Simulation summary

r2SCAN meta-GGA predicts that monoclinic ordered Sn<sub>2.5</sub>Ge<sub>0.5</sub>Pb<sub>2</sub> (Cm) has an average distance from the Pb site to its 4 nearest neighbors of 2.883 Å. rev-vdW-DF2 predicts that trigonal Sn<sub>3</sub>Pt<sub>2</sub>Se<sub>10</sub> (P-3m1) has a DOS within ~0.4 eV of E<sub>F</sub> of 0.186 states/eV per atom. r2SCAN meta-GGA gives trigonal Ba<sub>2</sub>PbMnO<sub>6</sub> (P-3m1) (all spins aligned parallel) a max. atomic spin moment m<sub>s</sub> of 2.842 Bohr magnetons. GGA-PBEsol predicts that tetragonal Zr<sub>3</sub>Pd<sub>5</sub> (P4/mmm) has a frequency of the lowest Γ-point optical mode (negative values denote imaginary frequencies) of 58.68 cm⁻¹. GGA-PBEsol gives Hg3Be5S7Se (P3m1) (+0.8% biaxial strain in the (10-10) plane) an atomic volume of 18.4 Å³/atom. r2SCAN meta-GGA gives monoclinic Pt<sub>2</sub>Ge<sub>2</sub>TeSe (P2<sub>1</sub>) a computed bandgap energy of 0.27 eV. r2SCAN meta-GGA predicts that orthorhombic VTiSi<sub>4</sub> (F222) has a computed bandgap energy of 0.00 eV. r2SCAN meta-GGA predicts that orthorhombic CdHg<sub>4</sub>SeTe<sub>4</sub> (Imm2) ((001) plane strained biaxially by -1%) has a total energy per atom referenced to zero strain of 0.822 meV atom⁻¹ and an average in-plane stress (tensile positive) of -0.389 GPa. PET-OMat-S (machine-learned potential) gives tetragonal Fe<sub>6</sub>Cu<sub>3</sub>PdMn<sub>2</sub> (P4/mmm) (remark: without LO-TO splitting) a maximum zone-center phonon frequency (no LO-TO splitting) of 248 cm⁻¹. r2SCAN meta-GGA gives tetragonal Y<sub>2</sub>CuZn<sub>4</sub>Ga<sub>3</sub> (P-4m2) ((100) plane strained biaxially by +1%) a lattice constant c of 10.61 Å, a ρ of 6.644 g/cm3, a mean distance to the closest neighbouring atom of 2.591 Å, a smallest first-neighbour distance of yttrium of 3.129 Å, a distance from yttrium to the furthest atom in its first coordination sphere of 3.397 Å and a lattice strain perpendicular to the (100) planes of -0.673 %. HSE06 hybrid DFT gives tetragonal ZrNbPd<sub>12</sub>Sb<sub>2</sub> (I4/mmm) a ΔE<sub>f</sub> of -0.64 eV per atom. r2SCAN meta-GGA gives YSc4Ir5 (P4/mmm) (+1.6% biaxial strain in the (001) plane) (remark: doubtful: the k-mesh, or the interpolation on it, may be too coarse) a lattice parameter along the a axis of 3.229 Å, a lattice constant c of 16.88 Å, a smallest first-neighbour distance of yttrium of 2.983 Å, a distance from yttrium to the furthest atom in its first coordination sphere of 3.502 Å and a lattice strain perpendicular to the (001) planes of -1.163 %. r2SCAN meta-GGA gives monoclinic K<sub>2</sub>NbCl<sub>2</sub>Br<sub>4</sub> (C2/m) (P = 0.5 GPa) a lattice parameter along the a axis of 12.13 Å, a unit cell dimension b of 7.364 Å, a lattice constant c of 7.487 Å, a ρ of 3.529 g/cm3, a mean distance to the closest neighbouring atom of 2.657 Å and a smallest first-neighbour distance of potassium of 3.216 Å. HSE06+BSE predicts that B2 SrTe (P = 1 GPa) has a 50th-percentile optical transition energy of 4.324 eV. r2SCAN meta-GGA gives BaSrCdLaTe4 (P2/m) an average distance from the Cd site to its 6 nearest neighbors of 3.171 Å. rev-vdW-DF2 gives triclinic HfZrPdS<sub>6</sub> (P1) ((010) plane strained biaxially by +2%) (remark: doubtful: it relaxed to a cell whose proportions differ from the given one's by over 8%) an electron effective mass of 0.40 mₑ.